Simulation summary

Task: estimate the optB88-vdW//rev-vdW-DF2 result for the reaction C2H2* → 2 CH* on Rh(111) precovered with 4.0 N per nm² (1.01 nm² cell) (remark: the same calculation in rev-vdW-DF2 missed its lab check on clean surfaces' barriers; the saddle has no imaginary mode on a rigid slab; DFT didn't follow the whole path; the clean surface's value is doubtful).
Answer: transition-state destabilisation relative to the clean surface, both energies referenced to the gas (positive = less stable) 0.28 eV

Task: estimate the r²SCAN+rVV10//rev-vdW-DF2 result for the reaction H2* → 2 H* on Mo(110) precovered with 12.5 CO per nm² (1.12 nm² cell) (remark: the same calculation in rev-vdW-DF2 missed its lab check on clean surfaces' barriers; it binds differently on the clean surface).
Answer: transition-state destabilisation relative to the clean surface, both energies referenced to the gas (positive = less stable) 1.03 eV